First-principles data

Within r2SCAN+rVV10, C$_{7}$H$_{12}$O$_{10}$PbS in No. 2 is found to have an effective electron mass in the a direction of 2.0 mₑ and an effective mass m$_{n}$* for electrons 13° away from the c axis of 5.5 mₑ.